DFT results

Within PBEsol, orthorhombic Au3 Co3 Mn2 in Pmmm is found to have a magnetization M of 1.47 μB/atom. cubic Al1 Ni4 W1 in F-43m (on the lattice of WMn4Al) was studied in vdW-DF-cx (remark: doubtful), where its magnetization M equals 0.07 μB/atom. RaMnTeO6 in P312 was studied in PBEsol, where its magnetization M equals 0.33 μB/atom. Mn3Cu5 in P2/m was studied in HSE06, where its magnetization M equals 0.00 μB/atom.